We ran LDA on Sn2Cd2SeTe3 (R3m) and found that its computed band-gap energy is 0.00 eV.
When Mg2BeHgZn2Te6 (C2) is calculated with PBEsol, the orientationally averaged effective hole mass (harmonic average) is 0.263 mₑ, the Voigt–Reuss–Hill shear modulus is 18.18 GPa, the polycrystalline Young's modulus (Hill) is 48.03 GPa, the maximum zone-centre phonon frequency ω_max of the modelled cell is 438.2 cm^-1, the ΔE_mix vs. Imm2 MgHgZnTe3 and Imm2 MgBeZnTe3 is -7.389 meV atom⁻¹ and the Poisson's ratio (Voigt–Reuss–Hill average) is 0.321.
When ordered MgS0.8Te0.2 (I-4m2) is calculated with PBEsol+D3, the computed band-gap energy is 1.73 eV.
We ran PBEsol on Sr2ScNbO6 (Fm-3m) (same cell size and shape as Ba2ScNbO6) (remark: without LO-TO splitting) and found that its ω_max(Γ) is 797 cm^-1.
When NaAlPoTe (Ima2) is calculated with PET-MAD-S 1.6 (machine-learned potential), the mean atomic volume is 30.7 Å³ per atom.
When Mg3GeC2N6 (C2/m) is calculated with WC (remark: doubtful: it includes the strain energy of another functional's geometry), the ΔE_mix vs. R-3m MgCN2 and R-3m MgGeN2 is 228.0 meV atom⁻¹.
When ordered Sn0.1Si0.9 (R3m) (same cell size and shape as GeSi9) is calculated with HSE06 (remark: doubtful), the computed band-gap energy is 0.22 eV.
When CsAgPbF6 (P312) is calculated with PBEsol, the C33 is 20.05 GPa, the C44 is 8.62 GPa, the Poisson's ratio (Voigt–Reuss–Hill average) is 0.371, the longitudinal wave velocity of the polycrystalline aggregate is 2.443 km s⁻¹, the polycrystalline transverse sound velocity is 1.107 km s⁻¹ and the elastic Debye temperature θD is 132.1 K.
We ran PBEsol on Ca2La2CuAgP4 (Cm) and found that its wavenumber of the lowest-lying optical phonon at the Brillouin zone centre (negative if imaginary) is 72.08 cm^-1.
We ran PET-MAD-S 1.6 (machine-learned potential) on Mg4Hg2Se4TeS (Cm) and found that its wavenumber of the lowest-lying optical phonon at the Brillouin zone centre (negative if imaginary) is 25.70 cm^-1.
We ran HSE06 on BaTiAsPS8 (P3) and found that its calculated density is 3.314 g/cm^3, its mean nearest-neighbour distance is 2.243 Å, its a is 6.008 Å, its c-axis lattice parameter is 8.776 Å, its mean P–neighbor distance (4 nearest neighbors) is 2.053 Å and its mean As–neighbor distance (4 nearest neighbors) is 2.176 Å.
We ran r2SCAN on ordered PdGe0.5Si0.5 (Fm-3m) and found that its calculated density is 8.805 g/cm^3, its mean nearest-neighbour distance is 2.678 Å, its a is 6.185 Å and its average of the 8 shortest interatomic distances from the Pd site is 2.678 Å.
When Ta3W2Rh (P4/mmm) is calculated with PET-MAD-S 1.6 (machine-learned potential), the mean atomic volume is 16.5 Å³ per atom.
We ran LDA on CuHg2GaTe4 (I-4) (remark: doubtful: it includes the strain energy of another functional's geometry) and found that its formation energy from the elements is -0.19 eV/atom.
We ran PBEsol on Ba3La4Se9 (R3) and found that its computed minimum direct energy gap is 1.995 eV.
When Mg2AuAs (Fm-3m) is calculated with vdW-DF (remark: without LO-TO splitting), the ω_max(Γ) is 220 cm^-1.
We ran LDA on BaMgCu (P-6m2) and found that its mean atomic volume is 27.8 Å³ per atom.
When Cu2SiS3 (Imm2) is calculated with MS1 (remark: doubtful: it includes the strain energy of another functional's geometry), the formation energy from the elements is -0.39 eV/atom.
We ran LDA on NaAsSe2 (R-3m) (remark: doubtful) and found that its orientationally averaged effective hole mass (harmonic average) is 0.620 mₑ.
When Ag2Ga2STe3 (C2) is calculated with WC (remark: without LO-TO splitting), the ω_max(Γ) is 310 cm^-1.
We ran PBEsol on AgPt5 (P4/mmm) (same cell size and shape as AgAl5) and found that its DOS within ~0.2 eV of EF is 1.468 states/eV per atom, its orientationally averaged unscreened plasma frequency is 5.258 eV, its in-plane Drude plasma frequency is 5.765 eV, its intraband plasma energy for polarisation parallel to the c axis is 4.058 eV, its orientationally averaged ρλ figure of merit is 7.456 10⁻¹⁶ Ω m² and its (ρλ)_ab is 5.919 10⁻¹⁶ Ω m².
We ran SevenNet-l3i5 (machine-learned potential) on HfPb2GeO8 (Cmm2) and found that its formation energy from the elements is -1.64 eV/atom.
We ran SCAN on LaCuO2 (P63/mmc) ((0001)-plane biaxial strain: +1%, cell clamped out of plane) and found that its computed band-gap energy is 2.78 eV.
When In3GaAlAs5 (R3m) is calculated with r2SCAN, the a is 4.196 Å, the c-axis lattice parameter is 51.48 Å, the calculated density is 5.177 g/cm^3 and the mean nearest-neighbour distance is 2.528 Å.